Crystal & Space group & Method & States at the Fermi level [per eV per atom] \\
\hline
La2Pt3Al4Sn & P-4m2 & r2SCAN meta-GGA & 0.57 \\
Fe4Ge & P-1 & r2SCAN meta-GGA & 0.39 \\
Nb3C2P & P63/mmc & r2SCAN meta-GGA & 0.50 \\
Y4Ag2GaAl & R-3m & r2SCAN meta-GGA & 0.58 \\
Mo3Ir & Pm-3n & r2SCAN meta-GGA & 1.10 \\
Ca2NiZn2 & C2/m & r2SCAN meta-GGA & 0.62 \\
BaPtIn4 & Pmma & r2SCAN meta-GGA & 0.28 \\
Y2Cu4Ge3Si & P-4m2 & r2SCAN meta-GGA & 0.33 \\